Simulation summary

At the DD-PBE0 on HSE06 geometries level, interstitial H next to interstitial H in θ-Al2O3 (space group C2/m) (charge +1, spin 1/2, about C1 symmetry) (remark: this charge is never the stable one) shows a total net spin on aluminum atoms of 0.07 electrons, a total net spin on hydrogen atoms of 0.56 electrons and a total net spin on oxygen atoms of 0.37 electrons.

At the r²SCAN on HSE06 geometries level, Hf on Al's site next to Li on Al's site in wurtzite AlN (space group P63mc) (charge +1, spin 1, about Cs symmetry) shows a total net spin on aluminum atoms of 0.00 electrons, a total net spin on hafnium atoms of 0.00 electrons, a total net spin on lithium atoms of 0.08 electrons and a total net spin on nitrogen atoms of 1.92 electrons.